Task: estimate the r2SCAN result for the (110) surface of Ir2AuZn3 [P4/mmm] (4.4 Å film).
Answer: density of states within about 0.2 eV of the Fermi level 0.983 states/eV per atom

Q: What does HSE06 give for a neutral Sb-on-P antisite (Sb$_{P}$) (site 4 of 6) in Ga$_3$Al$_4$P$_6$Sb [R3m, no. 160] (42-atom simulation cell)?
A: The calculated widest gap near the Fermi level is 0.491 eV and the calculated gap between filled and empty levels is 0.491 eV.

Task: estimate the r2SCAN result for the La$_3$Ag$_2$Al$_4$(110) surface [C2/m, no. 12] (d$_{slab}$ = 8.5 Å).
Answer: surface energy 1.01 J/m2

Task: estimate the PBEsol+D3(BJ) result for a sheet of 2H-SnS2 [P-3m1] (3 layers).
Answer: ionization energy 6.75 eV
In the lab, SnS2 (P-3m1) shows an ionisation energy of 6.44 eV (single crystal, 300 K, slight surface contamination, possible band bending, XPS).

Q: What does vdW-DF-cx give for Cd substituting for Ag in La4Au3Ag [Pm] (1 in 4)?
A: The density of states within about 0.4 eV of the Fermi level is 0.931 states/eV per atom.

Q: What does HSEsol give for N substituting for O in a sheet of TeO3 (1 in 24)?
A: The ionization energy is 9.68 eV.

Task: estimate the PBEsol result for substitutional In on the Mg site (In$_{Mg}$) in BaMgAg [Pnma, no. 62] (1 of 8 replaced).
Answer: substitution energy -0.54 eV

Q: What does HSE06 give for Pb substituting for Ge in LaIr2GeP [Cmme] (1 in 6)?
A: The substitution energy is 1.99 eV.

Q: What does vdW-DF3-opt1 give for a neutral vacancy on the Y sublattice (V$_{Y}$) (14-fold site) in Y$_6$NiIn$_2$ [P-62m, no. 189] (27-atom simulation cell)?
A: The density of states within about 0.4 eV of the Fermi level is 1.270 states/eV per atom.

Q: What does PBEsol give for Ti$_5$MoSi$_4$ [P4/m, no. 83]?
A: The density of states within about 0.4 eV of the Fermi level is 0.549 states/eV per atom.

Task: estimate the r2SCAN result for substitutional As on the Se site (As$_{Se}$) (site 1 of 3) in Hg$_2$Zn$_6$S$_5$Se$_3$ [R3m, no. 160] (1 of 9 replaced) (remark: doubtful).
Answer: net spin moment of the cell 0.250 μB and largest spin moment on one atom 0.062 μB

Q: What does HSE12 give for the Cd$_4$HgS$_2$Se$_3$(11-20) surface [R3m, no. 160] (d$_{slab}$ = 6.4 Å)?
A: The calculated smallest direct gap is 2.507 eV.